Computed values

According to an optimally tuned hybrid (PBE-based, with a spin-orbit correction), chalcopyrite zinc tin phosphide (#122) has a computed optimally tuned hybrid-functional separation between the lowest direct gap and the fundamental gap of 0.00 eV.
According to an optimally tuned hybrid (PBE-based, with a spin-orbit correction), trigonal AlGeO3 (#162) has a computed optimally tuned hybrid-functional separation between the lowest direct gap and the fundamental gap of 0.00 eV.
According to an optimally tuned hybrid (PBE-based, with a spin-orbit correction), tetragonal Al3AgAs2Te2 (#115) has a computed optimally tuned hybrid-functional separation between the lowest direct gap and the fundamental gap of 0.04 eV.
According to an optimally tuned hybrid (PBE-based, with a spin-orbit correction), rhombohedral ZrBa4O6 (#167) has a computed optimally tuned hybrid-functional separation between the lowest direct gap and the fundamental gap of 0.00 eV.
At the an optimally tuned hybrid (PBE-based, with a spin-orbit correction) level, cubic Mg4TeSe3 (#215) shows a computed optimally tuned hybrid-functional separation between the lowest direct gap and the fundamental gap of 0.00 eV.
According to an optimally tuned hybrid (PBE-based, with a spin-orbit correction), HfSnO4 (Cmmm) has a computed optimally tuned hybrid-functional separation between the lowest direct gap and the fundamental gap of 0.00 eV.
At the an optimally tuned hybrid (PBE-based) level, NaAlO2 (Pna21) shows a computed optimally tuned hybrid-functional separation between the lowest direct gap and the fundamental gap of 0.06 eV, a tuned short-range exact-exchange mixing parameter of 37.2 % and a quadratic spread of the Wannier function used to tune the functional of 0.89 Å².
According to an optimally tuned hybrid (PBE-based), LiSi2N3 (Cmc21) has a computed optimally tuned hybrid-functional separation between the lowest direct gap and the fundamental gap of 0.49 eV, a tuned short-range exact-exchange mixing parameter of 29.5 % and a quadratic spread of the Wannier function used to tune the functional of 1.33 Å².
According to an optimally tuned hybrid (PBE-based, with a spin-orbit correction), hexagonal BaGaBO3F2 (#190) has a computed optimally tuned hybrid-functional separation between the lowest direct gap and the fundamental gap of 0.27 eV.
At the an optimally tuned hybrid (PBE-based, with a spin-orbit correction) level, trigonal SrGeTeO6 (#149) shows a computed optimally tuned hybrid-functional separation between the lowest direct gap and the fundamental gap of 0.17 eV.
According to an optimally tuned hybrid (PBE-based, with a spin-orbit correction), chalcopyrite GaInP2 has a computed optimally tuned hybrid-functional separation between the lowest direct gap and the fundamental gap of 0.00 eV.
According to an optimally tuned hybrid (PBE-based, with a spin-orbit correction), AsTeS2 (P1) has a computed optimally tuned hybrid-functional separation between the lowest direct gap and the fundamental gap of 0.21 eV.
According to an optimally tuned hybrid (PBE-based, with a spin-orbit correction), hexagonal Zn3LuN3 (#194) has a computed optimally tuned hybrid-functional separation between the lowest direct gap and the fundamental gap of 0.00 eV.
According to an optimally tuned hybrid (PBE-based, with a spin-orbit correction), monoclinic Pb3Sr2O8 (#12) has a computed optimally tuned hybrid-functional separation between the lowest direct gap and the fundamental gap of 0.19 eV.
According to an optimally tuned hybrid (PBE-based, with a spin-orbit correction), orthorhombic SiAs2 (Pbam) has a computed optimally tuned hybrid-functional separation between the lowest direct gap and the fundamental gap of 0.15 eV.
According to an optimally tuned hybrid (PBE-based, with a spin-orbit correction), stannite-type InZn2CuS4 has a computed optimally tuned hybrid-functional separation between the lowest direct gap and the fundamental gap of 0.00 eV.
According to an optimally tuned hybrid (PBE-based, with a spin-orbit correction), tetragonal magnesium germanium phosphide (MgGeP2) (#122) has a computed optimally tuned hybrid-functional separation between the lowest direct gap and the fundamental gap of 0.00 eV.
According to an optimally tuned hybrid (PBE-based, with a spin-orbit correction), tetragonal Sc2Ba3O5Br2 (#139) has a computed optimally tuned hybrid-functional separation between the lowest direct gap and the fundamental gap of 0.12 eV.
At the an optimally tuned hybrid (PBE-based, with a spin-orbit correction) level, tetragonal AlInCu2S4 (#82) shows a computed optimally tuned hybrid-functional separation between the lowest direct gap and the fundamental gap of 0.00 eV.
According to an optimally tuned hybrid (PBE-based, with a spin-orbit correction), monoclinic MgCu2SiTe3S (#8) has a computed optimally tuned hybrid-functional separation between the lowest direct gap and the fundamental gap of 0.05 eV.
At the an optimally tuned hybrid (PBE-based) level, wurtzite silicon carbide shows a computed optimally tuned hybrid-functional separation between the lowest direct gap and the fundamental gap of 1.90 eV, a tuned short-range exact-exchange mixing parameter of 24.9 % and a quadratic spread of the Wannier function used to tune the functional of 2.05 Å².
At the an optimally tuned hybrid (PBE-based, with a spin-orbit correction) level, CaFe2O4-type strontium indate shows a computed optimally tuned hybrid-functional separation between the lowest direct gap and the fundamental gap of 0.06 eV.
According to an optimally tuned hybrid (PBE-based, with a spin-orbit correction), ilmenite-type zinc metagermanate (#148) has a computed optimally tuned hybrid-functional separation between the lowest direct gap and the fundamental gap of 0.19 eV.
At the an optimally tuned hybrid (PBE-based, with a spin-orbit correction) level, delafossite ScAgO2 (#166) shows a computed optimally tuned hybrid-functional separation between the lowest direct gap and the fundamental gap of 0.62 eV.
According to an optimally tuned hybrid (PBE-based, with a spin-orbit correction), Ag2MgSiTe4 (I-42m) has a computed optimally tuned hybrid-functional separation between the lowest direct gap and the fundamental gap of 0.00 eV.
According to an optimally tuned hybrid (PBE-based, with a spin-orbit correction), zinc-blende GeSi (F-43m) has a computed optimally tuned hybrid-functional separation between the lowest direct gap and the fundamental gap of 1.36 eV.
At the an optimally tuned hybrid (PBE-based, with a spin-orbit correction) level, β-NaFeO2-type lithium indium diselenide shows a computed optimally tuned hybrid-functional separation between the lowest direct gap and the fundamental gap of 0.00 eV.
According to an optimally tuned hybrid (PBE-based, with a spin-orbit correction), Ge4TeS3 (P-1) has a computed optimally tuned hybrid-functional separation between the lowest direct gap and the fundamental gap of 0.11 eV.
At the an optimally tuned hybrid (PBE-based, with a spin-orbit correction) level, InAlO3 (P63/mmc) shows a computed optimally tuned hybrid-functional separation between the lowest direct gap and the fundamental gap of 0.33 eV.
According to an optimally tuned hybrid (PBE-based, with a spin-orbit correction), beta-gallium oxide has a computed optimally tuned hybrid-functional separation between the lowest direct gap and the fundamental gap of 0.00 eV.
According to an optimally tuned hybrid (PBE-based, with a spin-orbit correction), rhombohedral GaMg2SbO6 (#146) has a computed optimally tuned hybrid-functional separation between the lowest direct gap and the fundamental gap of 0.14 eV.
According to an optimally tuned hybrid (PBE-based, with a spin-orbit correction), LiGeTe2 (P-1) has a computed optimally tuned hybrid-functional separation between the lowest direct gap and the fundamental gap of 0.21 eV.